B3LYP-D4/C-PCM predicts that the third transition state in the aqueous cleavage of the Ge-Ge bond of GeH2(OH)-GeH3 (a cluster model of germanium) by OH⁻ (3 further explicit waters, etchant at 1 mol/L, associative path; at this point: H transfer) has an internuclear distance of the scissile Ge–Ge bond to the leaving group of 4.176 angstrom and a magnitude of the unstable-mode frequency of 1338 cm⁻¹.
HSE06 (relaxed in HSE06) + transition-state theory with r2SCAN prefactors predicts that missing oxygen atom in amorphous In-Ga-Zn oxide with In, Ga and Zn in the atomic ratio 1:1:2 (162-atom sample no. 8) (remark: a learned potential made the glass; not checked against measurements; corrected for the glass's own relaxation) has a log₁₀(D / cm² s⁻¹) at 100 °C for E_F = E_CBM, including trapping at q = 0 of -15.7, a log₁₀(D / cm² s⁻¹) at 200 °C for E_F = E_CBM, including trapping at q = 0 of -12.8, a log₁₀(D / cm² s⁻¹) at 300 °C for E_F = E_CBM, including trapping at q = 0 of -11.0 and a log₁₀(D / cm² s⁻¹) at 400 °C for E_F = E_CBM, including trapping at q = 0 of -9.7.